Computed values

When V4AlSe8 (F-43m) is calculated with r²SCAN, the formation energy is -0.97 eV per atom.